Ru2CoNi2Al5 [#99] was studied in DFT-PBEsol, where its K0 equals 191 GPa.